Simulation summary

With r2SCAN+rVV10//rev-vdW-DF2, we obtain for the reaction Ru(acac)* + O* → Ru(CH3C(O)CHC(CH2)O)* + OH* on Ru(0001) (acac: acetylacetonate) (remark: this method puts whole depositions too far uphill) a reaction energy (each species adsorbed separately) of -0.10 eV.
With r2SCAN+rVV10//rev-vdW-DF2, we obtain for CH2NH2(a) → CH2NH(a) + H(a) on the Si-terminated (10-12) face of TaSi2 (remark: not checked against measurements; the surface itself rearranges) a reaction energy (each species adsorbed separately) of -0.07 eV.
With rev-vdW-DF2, we obtain for the conversion of surface-bound N(CH3)2 and H2O into surface-bound HN(CH3)2 and OH on Mo(110) (remark: not checked against measurements) a reaction energy (each species adsorbed separately) of -0.69 eV.
Calculations on the reaction Al(N(CH3)2)2* + TiCpCl3* → Al(N(CH3)2)2Cl* + TiCpCl2* on Al-terminated Al3Ti(110) with r2SCAN+rVV10//rev-vdW-DF2 (remark: this method puts whole depositions too far uphill; may include the slab's own magnetism) yield a reaction energy (each species adsorbed separately) of -1.25 eV.
Calculations on the reaction SiMe2(tBu)(NMe2) → SiMe2(tBu)* + NMe2* (SiMe2(tBu)(NMe2) = (tert-butyl)(dimethylamino)dimethylsilane) on bare TiN(100) (1.16 nm² cell) with optB88-vdW//r2SCAN+rVV10 (remark: not checked against measurements) yield a reaction energy (from the separated reactants to the adsorbed products) of -0.52 eV.
With rev-vdW-DF2, we obtain for CH3N(a) → CH3(a) + N(a) on the Al-terminated (110) face of Al3Ta (remark: not checked against measurements) a reaction energy (each species adsorbed separately) of 0.34 eV.
With optB88-vdW//rev-vdW-DF2, we obtain for the reaction IrI* → Ir* + I* on Ir(111) (remark: this method puts whole depositions too far uphill) a reaction energy (each species adsorbed separately) of 0.25 eV.
Calculations on the reaction N-H* + Ta(NMe2)5 → N-Ta(NMe2)4* + HNMe2 (Ta(NMe2)5 = pentakis(dimethylamido)tantalum) on amorphous Si3N4 with 4.3 NH2 and 4.3 NH per nm² (1.16 nm² cell) with rev-vdW-DF2//r2SCAN+rVV10 (remark: not checked against measurements; its edge-sharing tetrahedra may be unusually reactive; one patch of a glass that a learned potential made; the slab has a lower form) yield a reaction energy (from the separated reactants to the adsorbed products) of -0.93 eV, a reaction energy (from the separated reactants to the separated products) of -0.40 eV, a reaction energy (from the separated reactants to the separated products, with the surface annealed) of -0.58 eV and a desorption energy of the gaseous product of 0.53 eV.
Calculations on the reaction O-[C3H9Si]* + Ta(NtBu)(NMe2)3 → O-Ta(NtBu)(NMe2)2* + [C3H9Si]NMe2 (Ta(NtBu)(NMe2)3 = (tert-butylimido)tris(dimethylamido)tantalum) at a full inhibitor layer of (dimethylamino)trimethylsilane (bound by SiMe3(NMe2) + H* → SiC3H9* + C2H7N; 0.7 per nm²) on SiOCH model surface of methylated a-SiO2 (2.8 Si-CH3/nm², 1.4 OH/nm²) (supercell area of 1.45 nm²) with r2SCAN+rVV10 (remark: not checked against measurements; one patch of a glass that a learned potential made; the slab may have a lower form) yield a reaction energy (from the separated reactants to the adsorbed products) of -0.46 eV and a reaction energy (from the separated reactants to the separated products) of -0.34 eV.
Calculations on the reaction RhO(cod)* → Rh(cod)* + O* on Rh(111) (cod: 1,5-cyclooctadiene) with r2SCAN+rVV10//rev-vdW-DF2 (remark: this method puts whole depositions too far uphill; the slab's lower magnetic state isn't used) yield a reaction energy (each species adsorbed separately) of -0.12 eV.
With RPBE//rev-vdW-DF2, we obtain for the reaction Si2H6* → 2 SiH3* on Si-terminated hexagonal MoSi2(10-11) (remark: not checked against measurements) a reaction energy (each species adsorbed separately) of -0.85 eV.
Calculations on the etch step (*Si)2(*SiH)CH + F2(g) → (*Si)2CHF + *SiHF (F2 breaking the C-Si dimer bond; C in place of the reacting Si atom) on H-terminated Si(100)-(2×1) (one H per dimer atom) (in-plane cell area of 1.18 nm²) with HSE06-D3(BJ)//r2SCAN+rVV10 (remark: not checked against measurements; the product probably lies well above its usual form) yield a reaction energy (from the separated reactants to the product) of -6.18 eV.
Calculations on detachment of CH3 from surface-bound W(CH3), with both CH3 and W staying adsorbed, on W(110) with rev-vdW-DF2 (remark: this method puts whole depositions too far uphill) yield a reaction energy (each species adsorbed separately) of -0.37 eV.
Calculations on Al(CH3)3Cl* → Al(CH3)2Cl* + CH3* on Cu(111) with rev-vdW-DF2 (remark: this method puts whole depositions too far uphill) yield a reaction energy (each species adsorbed separately) of -0.35 eV.
With RPBE//rev-vdW-DF2, we obtain for CHCHCCHCH* + O* -> CHCHCCHC* + OH* on Ni (111) (remark: not checked against measurements) a reaction energy (each species adsorbed separately) of 0.35 eV.